Calculated properties

| compound | case | theory | remark | result |
|---|---|---|---|---|
| OH-covered amorphous SiO2 (4.1 nm⁻²) | etch step (*O)2Si(OH)2 + HF(g) + HF(g) → (*O)SiF(OH)2 + *OH + HF(g) (HF breaking the Si-O back bond, with a second HF as the proton's relay), one Si at the site coordinated before the step to O at 1.60, 1.63, 1.64 and 1.64 Å, 1.45 nm² simulation cell | HSE06-D3(BJ)//r2SCAN+rVV10 | not checked against measurements; one patch of a glass that a learned potential made; one site of one small amorphous model; the surface is metastable, as it has a lower form | co-adsorption energy of both molecules before reaction (negative if bound) -1.26 eV; reaction energy (from the separated reactants to the separated products) -0.35 eV; reaction energy (from the separated reactants to the separated products, at the best site found) -0.73 eV; reaction energy (from the separated reactants to the adsorbed products, before desorption) -0.58 eV |
| β-Si3N4(0001) terminated with 6.0 NH2 and 6.0 NH groups per nm² | reaction N-AlCl2* + NH3 + NH3 → N-AlCl(NH2)* + NH3·HCl (co-reactant's ligand exchange; following N-H* + AlCl3 → N-AlCl2* + HCl; the grafted Al is bonded to one N and two NH2 of the surface), 1.50 nm² surface cell | r2SCAN+rVV10 | not checked against measurements | co-adsorption energy of both molecules before reaction (negative if bound) -0.80 eV |
| hydroxylated bixbyite-type In2O3(111), 3.4 bridging OH/nm² | etch step *In + *OH + HCl(g) + H2O(g) → *In-Cl + H2O(g) + H2O(g) (HCl turning OH into H2O, with H2O as the proton's relay), 1.78 nm² surface cell | RPBE//r2SCAN+rVV10 | not checked against measurements | co-adsorption energy of both molecules before reaction (negative if bound) -0.19 eV; reaction energy (from the separated reactants to the separated products) -0.85 eV; reaction energy (from the separated reactants to the adsorbed products, before desorption) -1.32 eV |
| H-terminated Ge(111) (one H per surface Ge atom) | etch step (*Ge)GeF3 + HF(g) + H2O(g) → *GeH + GeF4(g) + H2O(g) (HF breaking the last Ge-Ge back bond, with H2O as the proton's relay; once the site has reacted with 2 HF), 1.25 nm² surface cell | r2SCAN+rVV10 | not checked against measurements | co-adsorption energy of both molecules before reaction (negative if bound) -1.03 eV; reaction energy (from the separated reactants to the separated products, at the best site found) 0.21 eV |
| H-terminated Si(110) (one H per surface Si atom) | etch step (*Si)(*SiH)2SiH + H2O(g) + H2O(g) → (*SiH)2SiH(OH) + *SiH + H2O(g) (H2O breaking the Si-Si back bond, with a second H2O as the proton's relay), 1.25 nm² surface cell | r2SCAN+rVV10 | not checked against measurements | co-adsorption energy of both molecules before reaction (negative if bound) -0.54 eV; reaction energy (from the separated reactants to the separated products) -0.21 eV; reaction energy (from the separated reactants to the separated products, at the best site found) -0.28 eV; reaction energy (from the separated reactants to the adsorbed products, before desorption) -0.58 eV; desorption energy of the gaseous product 0.38 eV |
| Si0.5Ge0.5(100) with coadsorbed OH (on every dimer Si) and H (on every dimer Ge) in an alternating-side pattern along the row | etch step (*Ge)(*GeH)(*Si)Si(OH) + HF(g) + H2O(g) → (*Ge)(*Si)SiF(OH) + *GeH2 + H2O(g) (HF breaking the Si-Ge dimer bond, with H2O as the proton's relay), silicon atom with starting bonds of 1.66 Å to oxygen, 2.36 Å to silicon and 2.40 and 2.46 Å to germanium, losing the 2.46 Å bond, 1.22 nm² simulation cell | rev-vdW-DF2//r2SCAN+rVV10 | not checked against measurements; one random arrangement of the alloy | co-adsorption energy of both molecules before reaction (negative if bound) -1.24 eV; reaction energy (from the separated reactants to the separated products) -1.38 eV |